Computed values

## methylated amorphous SiO₂ with 2.8 × 10¹⁴ Si-CH₃/cm² and 1.4 × 10¹⁴ OH/cm² (SiOCH model), reaction OH* + OctPO3H2 → C8H18O3P* + H2O (OctPO3H2 = octylphosphonic acid), lateral cell area: 2.90 nm²
r²SCAN+rVV10 results
remark: one patch of a glass that a learned potential made; the slab may have a lower form
length of the new Si-O bond in the product: 1.63 Å

## gaseous Ti(NMe2)3, name: tris(dimethylamido)titanium
ωB97M-V without VV10//ωB97X-D3(BJ) results
μ: 0.00 D

## polar orthorhombic (Pca21) ZrO2 with La on 6.25% of the cation sites and compensating vacancies on 1.56% of the O sites, (001) film at +2% biaxial strain, one quasi-random Zr30La2O63 cell
GGA-PBEsol results
remark: not checked against measurements
one third of the trace of the static dielectric tensor at fixed strain: 30.3
static dielectric constant perpendicular to the film plane at constant strain: 31.8
mean optical dielectric constant: 5.44
low-frequency dielectric constant along [100], the long axis, at constant strain: 24.9
clamped static relative permittivity along b: 34.1
εc at fixed strain (static, polar axis): 31.8

## Al_ad on free-standing ML GaS
HSE results
remark: the defect holds the carrier little better than the perfect sheet does; such values missed their lab check
(2+/+) charge transition level above the VBM: -0.48 eV
(2+/+) charge transition level below the CBM: 3.72 eV
vacuum-aligned ε(+2/+1): -7.25 eV

## the reaction RuO(CH3)F3* + H* → RuOF3* + CH4* on Ru(0001)
rev-vdW-DF2 results
remark: this method puts whole depositions too far uphill
ΔrE for separately adsorbed species: 0.03 eV

## Si(100)(2×1)-Cl, one Cl atop each dimer atom, etch step (*Ge)2SiCl2 + Cl2(g) → (*Ge)SiCl3 + *GeCl (Cl2 breaking the Si-Ge back bond; once the site has reacted with 1 Cl2; Ge in place of three of the site's Si neighbours), lateral cell area of 1.18 nm²
HSE06-D3(BJ)//r²SCAN+rVV10 results
remark: not checked against measurements; includes the strain of a crowded layer
energy of adsorption before the reaction step (negative if bound): -0.22 eV
ΔE_rxn (separated reactants → product): -2.42 eV

## bare anatase TiO2(101), surface Ti atom (bonded to 5 O, and to Cl of the adsorbate; 0.8 Å below the adsorbate-free surface's top heavy atom) beside the adsorbed product of the step MoO2Cl2 → MoO2Cl* + Cl*, coverage 0.86 per nm²
r²SCAN on r²SCAN+rVV10 geometries results
remark: the product may have lower forms
ground-state q_Bader(Ti): 2.27 e
Bader charge of Ti with the core hole (hole charge included): 2.06 e

## monoclinic HfO₂ [P2₁/c], complex formed by interstitial H and interstitial H, total magnetic moment 0 μB for q = 0 and 1 μB for q = -1
HISS results
remark: one charge is never the lowest (negative U); from an extrapolated curve; such values missed their lab check
ΔE_rel at q = -1, initial geometry q = 0: 1.33 eV

## TiO₂ (rutile), epitaxial (111) film with 25% of the strain needed to match RhO₂, C2/m symmetry
r²SCAN+rVV10 results
remark: not checked against measurements; its symmetry isn't settled
strain energy relative to the unstrained cell: 1.6 meV per formula unit
average biaxial stress (+ tensile, − compressive): -1.1 GPa
in-plane misfit strain from the basal lattice constant (tensile positive): -0.61 %
strain applied to the film plane via the c lattice parameter (tension positive): 1.14 %

## second transition state in the aqueous cleavage of the Si-O bond of Si(OH)3-OZr(OH)3 (a cluster model of a silicate of Zr) by acid hydrolysis with H3O⁺, 3 further explicit waters, etchant at 1 mol/L, associative path; at this point: H transfer
B3LYP-D4/C-PCM results
d(Si–O) for the bond to the leaving group: 1.724 Å
magnitude of the imaginary wavenumber: 610 cm⁻¹

## orthorhombic NiSi [Pnma], Cu diffusion by exchange with a vacancy, replacing nickel, paired with a vacancy on the Ni sublattice, b shortest and c longest axis, rich limits from elemental solids or vacancy formation energy falling to zero, secondary compounds ignored
optB86b-vdW on r²SCAN geometries results
remark: the same calculation in r2SCAN missed its lab check; diffusion in real samples may be far faster
activation energy for diffusion including vacancy formation in the nickel-rich limit: 4.15 eV
activation energy for diffusion including vacancy formation in the silicon-rich limit: 3.17 eV

## (Ca, O)-codoped zb-Al₀.₆₇Sc₀.₃₃N (Ca on 8.33% of cation sites, O on 8.33% of anion sites), stress-free, Al₂₈Sc₁₆Ca₄N₄₄O₄ SQS supercell, one configuration
r²SCAN+rVV10 results
remark: not checked against measurements
energy relative to the wurtzite phase: 140.2 meV per formula unit